PF₃(ads) on CoSi(100), mixed Co–Si termination, 1.17 nm² surface supercell
functional: rev-vdW-DF2
work function at a coverage of 0.9 per nm²: 5.06 eV
average Bader charge per adsorbate at a coverage of 0.9 nm⁻²: -0.08 e
work function at a coverage of 1.7 per nm²: 5.25 eV
average Bader charge per adsorbate at a coverage of 1.7 nm⁻²: -0.06 e
work function at a coverage of 2.6 per nm²: 5.36 eV
average Bader charge per adsorbate at a coverage of 2.6 nm⁻²: -0.05 e

Fe lattice-matched in-plane to an Au(111) substrate, 1 ML
functional: r2SCAN+rVV10
electron work function: 4.52 eV
d_min(first layer–Au_sub): 2.67 Å
Bader partial charge per atom in the first layer: 0.32 e
magnitude of the Hirshfeld spin moment per top-layer atom: 3.17 Bohr magnetons
d-band center (εd) of the topmost layer relative to EF: -1.51 eV

one Pd atom on free-standing monolayer graphene with a pore from four removed atoms (one C and its three nearest neighbours) edged by 6 atoms each bearing one H, as adsorbed, periodic sheet model with 74 atoms
functional: r2SCAN+rVV10
E_vac − EF on the atom's side: 4.21 eV

initially bare Mo(110), after adsorbing 3.6 N per nm², 0.84 nm² cell
functional: rev-vdW-DF2//r2SCAN+rVV10
remark: r2SCAN+rVV10 missed its lab check on level shifts
WF: 5.18 eV
work-function difference, modified minus unmodified surface: 0.40 eV

an adlayer of atomic Al on Ni(111), 0.85 nm² cell
functional: rev-vdW-DF2
remark: at best metastable in rev-vdW-DF2; lies above a mixture of thinner and denser layers in rev-vdW-DF2
work function at a coverage of 16.5 per nm²: 4.44 eV

Ta (Im-3m), free-standing 0.7 nm thick (110) film, 3 atomic layers, with 6.5 Cl atoms/nm² adsorbed in an ordered layer on the top face
functional: RPBE on rescaled r2SCAN geometries
remark: this method missed its lab check on elements' work functions
electron work function W, mean of the top and bottom sides: 4.33 eV

surface formed by adsorbing 3.5 I per nm² on clean NiSi(010) (Miller indices in the Pnma cell whose shortest axis is b), surface unit cell of 1.13 nm²
functional: r2SCAN+rVV10
remark: a rebuilt layer, which a real surface needn't reach; the starting surface has a lower form
WF: 4.64 eV
work-function difference, modified minus unmodified surface: -0.15 eV

an adlayer of acac on Al/Ir-terminated IrAl(110), 1.02 nm² cell, acac: acetylacetonate
functional: rev-vdW-DF2
work function at a coverage of 1.0 per nm²: 4.31 eV
average Bader charge per adsorbate at a coverage of 1.0 nm⁻²: -1.30 e
work function at a coverage of 2.0 per nm²: 4.37 eV
average Bader charge per adsorbate at a coverage of 2.0 nm⁻²: -1.77 e
work function at a coverage of 4.9 per nm²: 4.02 eV
average Bader charge per adsorbate at a coverage of 4.9 nm⁻²: -0.90 e

Co (Fm-3m), free-standing 1.73 nm thick (100) film, 10 atomic layers
functional: PBEsol
remark: this method missed its lab check on elements' work functions
Φ: 4.78 eV

an adlayer of CH3O on Al-terminated Al3Ti(110), 1.4 nm² cell
functional: rev-vdW-DF2
remark: the surface itself rearranges; at best metastable in rev-vdW-DF2
work function at a coverage of 10.7 per nm²: 1.98 eV
average Bader charge per adsorbate at a coverage of 10.7 nm⁻²: -0.93 e

C₂H₄(ads) on RhAl(110), mixed Al–Rh termination, 1.01 nm² surface supercell
functional: rev-vdW-DF2
remark: a forced packing, past saturation
work function at a coverage of 6.9 per nm²: 3.41 eV
average Bader charge per adsorbate at a coverage of 6.9 nm⁻²: -0.31 e
work function at a coverage of 7.9 per nm²: 3.10 eV
average Bader charge per adsorbate at a coverage of 7.9 nm⁻²: -0.34 e

one iridium atom on an unsupported 1H-NbS₂ monolayer with a pair of sulfur vacancies stacked directly above one another in the two faces, as adsorbed, periodic sheet model with 46 atoms
functional: rev-vdW-DF2
E_vac − EF on the atom's side: 6.00 eV